Computed values

- Bi6TeSe5 (No. 156): PBE+D3(BJ) E_f -0.3 eV per atom